* orthorhombic Co2NbB2 (space group Fmmm): LDA density of states within about 0.4 eV of the Fermi energy 0.638 states/eV per atom
* monoclinic Cu2PtSc3 (space group P2/m): LDA density of states within about 0.4 eV of the Fermi energy 0.726 states/eV per atom
* orthorhombic PtIrSr2N2 (space group Pmmm): HSE06 density of states within about 0.4 eV of the Fermi energy 0.234 states/eV per atom
* rhombohedral Zn5CdCuSe7 (space group R3m): TASK density of states within about 0.4 eV of the Fermi energy 0.215 states/eV per atom
* Mg4Au4Al3Ga (space group P-43m): HSE06 density of states within about 0.4 eV of the Fermi energy 0.337 states/eV per atom, Γ-point frequency of the computational cell's topmost phonon branch 278.0 cm-1, formation energy referenced to the F-43m phases of MgAuGa and MgAuAl -1.165 meV atom⁻¹
* tetragonal ZnNiV3Ti (space group I4/mmm): HSE06 density of states within about 0.4 eV of the Fermi energy 0.607 states/eV per atom
* trigonal InAl5As6 (space group P-31m), -2% uniaxial strain along [1-100]: r2SCAN density of states within about 0.4 eV of the Fermi energy 0.264 states/eV per atom, energy relative to the unstrained structure 2.470 meV atom⁻¹, longitudinal stress in uniaxial tension (+) or compression (−) -2.045 GPa
* tetragonal W3Nb2Ta (space group P4/mmm): AM05 density of states within about 0.4 eV of the Fermi energy 0.710 states/eV per atom
* tetragonal InZnSc2 (space group P4/mmm): LDA density of states within about 0.4 eV of the Fermi energy 0.721 states/eV per atom
* monoclinic YB (space group P21/m): PBEsol density of states within about 0.4 eV of the Fermi energy 0.655 states/eV per atom
* NbO2 (space group Pa-3): WC density of states within about 0.4 eV of the Fermi energy 0.833 states/eV per atom
* CrB-type SrSi (space group Cmcm): r2SCAN density of states within about 0.4 eV of the Fermi energy 0.358 states/eV per atom, shear modulus (VRH average) 34.04 GPa, Young's modulus (Voigt–Reuss–Hill average) 82.31 GPa, Γ-point frequency of the computational cell's topmost phonon branch 342.6 cm-1, Poisson's ratio (Voigt–Reuss–Hill average) 0.209, longitudinal sound speed in the polycrystalline material 5.163 km s⁻¹
* orthorhombic Al2GaZr (space group Fmmm): HISS density of states within about 0.4 eV of the Fermi energy 0.242 states/eV per atom
* monoclinic CoFe2B2 (space group P2/m): HSE06 density of states within about 0.4 eV of the Fermi energy 0.277 states/eV per atom, electron spin polarization in an energy window around EF -48.30 %
* TaNb2Mo3 (space group P2/m): HSEsol density of states within about 0.4 eV of the Fermi energy 0.594 states/eV per atom
* AgAl (space group Pmmn): LDA density of states within about 0.4 eV of the Fermi energy 0.259 states/eV per atom